Computed values

## BaMg2(AsO4)2 (space group R-3)
DFT (r2SCAN) results
density: 4.55 g/cm³
energy above competing phases: -21 meV/atom
cohesive energy: 4.96 eV/atom

## NaMn2F6 (space group P4_2nm)
r2SCAN+U results
density: 3.52 g/cm³

## Tl2PtS2 (space group Cmc2_1)
r2SCAN+rVV10 results
density: 9.08 g/cm³
cohesive energy: 3.82 eV/atom

## BaLuInBr6 (space group P-31c)
DFT (PBE) results
density: 4.08 g/cm³
energy above competing phases: 21 meV/atom
cohesive energy: 3.56 eV/atom